First-principles data

Co6AlSi (P4/mmm), dilute S solute by r²SCAN → E_sol(S) 0.41 eV, enthalpy of dissolution per S atom at saturation 1.74 eV, S impurity relaxation volume Ω_rel 0.0 Å^3